Crystal	Method	Remark	Result
one Ir atom on suspended single-layer 1H-WS2 with a pair of neighbouring V_S in the upper face	rev-vdW-DF2 on r2SCAN+rVV10 geometries	the same calculation in r2SCAN+rVV10 missed its lab check; the highest hop lies on one face, not in the crossing	energy at the penetration transition state, referenced to the free atom -2.08 eV; energy relative to an adatom on the pristine sheet at the transition state for passing through 1.00 eV
single Cl atom interacting with a free-standing graphene sheet with one C vacancy	RPBE-D3(0) on r2SCAN+rVV10 geometries	r2SCAN+rVV10 missed the one such barrier measured; partly strain, at r2SCAN+rVV10's lattice constant	E_TS for permeation (relative to the free atom) 1.44 eV; energy relative to ½ Cl2 (at the transition state for passing through) 2.74 eV
Hf (single atom) / free-standing pristine 1L 1T-TiS2	HSE06+rVV10 on r2SCAN+rVV10 geometries	the same calculation in r2SCAN+rVV10 missed its lab check	energy at the penetration transition state, referenced to the free atom -5.22 eV
Ti on free-standing 1L h-BN with an H-passivated single-ring hexavacancy, one H on each of its 6 edge atoms	r2SCAN+rVV10	this method missed its lab check; an electronic state is unsure	energy at the penetration transition state, referenced to the free atom -0.26 eV; energy at the through-sheet saddle point with respect to bulk titanium 4.62 eV; energy relative to an adatom on the pristine sheet at the transition state for passing through 0.58 eV
one Ir atom on free-standing monolayer h-BN with a four-atom hole (one N and its three neighbours) whose 6 rim atoms each carry one H	rev-vdW-DF2 on r2SCAN+rVV10 geometries	the same calculation in r2SCAN+rVV10 missed its lab check	energy at the penetration transition state, referenced to the free atom -0.74 eV; energy relative to an adatom on the pristine sheet at the transition state for passing through 0.25 eV
one Au atom on free-standing graphene with a six-atom hole (one ring) whose 6 rim atoms each carry one F	r2SCAN+rVV10	this method missed its lab check	energy at the penetration transition state, referenced to the free atom 1.20 eV; energy at the through-sheet saddle point with respect to bulk gold 5.02 eV; energy relative to an adatom on the pristine sheet at the transition state for passing through 1.71 eV
Ta single atom on pristine 1H-phase WSe2 monolayer, free-standing	HSE06+rVV10 on r2SCAN+rVV10 geometries	the same calculation in r2SCAN+rVV10 missed its lab check; the highest hop lies on one face, not in the crossing	energy at the penetration transition state, referenced to the free atom -1.48 eV
single W atom adsorbed on unsupported monolayer h-BN with an O-substituted B vacancy (3 rim sites occupied by O)	r2SCAN+rVV10	this method missed its lab check; the top is a crossing of two electronic states	energy at the penetration transition state, referenced to the free atom 1.86 eV; energy at the through-sheet saddle point with respect to bulk tungsten 10.22 eV; energy relative to an adatom on the pristine sheet at the transition state for passing through 2.20 eV
single Sb adatom on freestanding 1H-MoS2 monolayer with a vertical O_S + O_S substitutional pair	rev-vdW-DF2 on r2SCAN+rVV10 geometries	the same calculation in r2SCAN+rVV10 missed its lab check; the saddle is unconfirmed	energy at the penetration transition state, referenced to the free atom 5.44 eV; energy relative to an adatom on the pristine sheet at the transition state for passing through 5.94 eV
one Na atom on a free-standing trigonal-prismatic (1H) NbS2 monolayer lacking one S atom in the upper face and the S atom directly beneath it	rev-vdW-DF2	the same calculation in r2SCAN+rVV10 missed its lab check	energy at the penetration transition state, referenced to the free atom 0.21 eV; energy at the through-sheet saddle point with respect to bulk sodium 1.22 eV; energy relative to an adatom on the pristine sheet at the transition state for passing through 3.39 eV
single Sc atom on suspended single-layer 1H-NbS2 with one V_S in the top face	rev-vdW-DF2	the same calculation in r2SCAN+rVV10 missed its lab check	energy at the penetration transition state, referenced to the free atom -3.65 eV; energy at the through-sheet saddle point with respect to bulk scandium 0.46 eV; energy relative to an adatom on the pristine sheet at the transition state for passing through 3.24 eV
Ir single atom + V_S(top) in free-standing GaS monolayer	RPBE on r2SCAN+rVV10 geometries	the same calculation in r2SCAN+rVV10 missed its lab check; the highest hop lies on one face, not in the crossing	energy at the penetration transition state, referenced to the free atom -1.21 eV; energy relative to an adatom on the pristine sheet at the transition state for passing through 1.45 eV